[PET-MAD-S 1.6 (machine-learned potential)] Pd3S2 in R32: volume = 17.4 Å³/atom
[HSE] Sr2CuFeO3S(100) slab in No. 129, 9.6 Å film (remark: doubtful: a reported test of magnetic order or of stability may not show what is said of it): net magnetic moment = 0.62 μB/atom
[optB86b-vdW] MgRuO4 in P2/c, (001) surface, 5.0 Å film (remark: doubtful: it includes the strain energy of another functional's geometry): surface energy = 1.23 J/m2
[HSE] IrBi2 in C2/m, (001) surface, 5.8 Å film (remark: doubtful: the cells may differ in a second way, such as a distortion that only some of them made, so their differences needn't come from the stated change): work function = 4.21 eV
[GGA-PBEsol] Ge7Si5C2 in No. 160: density of states within about 0.4 eV of the Fermi level = 0.122 states/eV per atom
[r²SCAN] low-temperature orthorhombic NaCN in No. 59: volume = 15.7 Å³/atom
[DD-RSH-CAM+SOC] Pb2ZrTiO6 in Cm, neutral Zr vacancy, 40-atom cell: calculated widest gap near the Fermi level = 2.512 eV, calculated gap between filled and empty levels = 2.512 eV
[r²SCAN] Ca3V2O8 (calcium vanadium oxide) in No. 12, Ca-site K (site 1 of 2), 16.7% K: net spin moment of the cell = 1.001 μB, largest spin moment on one atom = 0.167 μB
[HSE] Rb2TeCl2Br4 in I4/m: formation energy = -1.22 eV/atom
[r2SCAN+SOC] Hf2InC in R3m, (11-20) surface, 8.2 Å film: work function = 3.38 eV
[GGA-PBEsol] Cs2RbKCd4Sb4 in No. 12: density = 4.947 g/cm³, mean distance to the nearest neighbour = 3.148 Å, lattice constant a = 23.71 Å, lattice constant b = 4.821 Å, lattice constant c = 8.323 Å, β of the conventional cell = 110.5 °
[PBE0] In5GaAs2Sb4 in P1 (remark: doubtful): calculated widest gap near the Fermi level = 0.668 eV, calculated gap between filled and empty levels = 0.668 eV
[MS1] HgZn2Te3 in I-4m2, (100) surface, 8.8 Å film: ionization energy = 5.07 eV
[r²SCAN] Fe2TlSnO6 (iron thallium tin oxide) in No. 146, Sn-site As, 1 in 4: substitution energy = 1.99 eV
[PET-OMAD-S (machine-learned potential)] ScVB4 (scandium vanadium boride) in No. 191, (11-20)-oriented surface, 4.5 Å film: surface energy = 3.34 J/m2
[MGGAC] FeIr2 in P-3m1, (11-20) surface, 6.7 Å film: net magnetic moment = 1.25 μB/atom
[vdW-DF2] alpha-Mg2C3, Mg-site Ga, 1 in 12: calculated widest gap near the Fermi level = 1.050 eV, calculated gap between filled and empty levels = 0.000 eV
[GGA-PBEsol] intermetallic Ti3MnCr4 in No. 229: volume = 12.5 Å³/atom
[r²SCAN] intermetallic HfPdCu in No. 107: formation energy = -0.55 eV/atom
[LDA] Co2AlSi (cobalt aluminum silicide) in No. 123, (110)-oriented surface, 3.8 Å film (remark: doubtful: it includes the strain energy of another functional's geometry): surface energy = 2.43 J/m2
[r²SCAN] kermesite (Sb2OS2) in No. 2, 2D sheet, 1 layer: ionization energy = 5.53 eV
[PET-OMat-S (machine-learned potential)] Mo2VSe2Te4 in No. 156, Se-site Bi (site 1 of 2), 1 in 8 (remark: doubtful: it includes the strain energy of another functional's geometry): substitution energy = 1.74 eV
[r²SCAN] intermetallic BaZn2Al(11-20) slab in No. 166, 6.6 Å film: density of states within about 0.2 eV of the Fermi level = 0.492 states/eV per atom
[SCAN] RbNaS (rubidium sodium sulfide) in No. 129, (100)-oriented surface, 4.7 Å film: calculated band gap = 1.91 eV